{"compound": "monoclinic Nb2GaCrO8", "space_group": "No. 12", "method": "HSE06", "average distance from Nb to its 4 nearest neighbors [Å]": 1.848}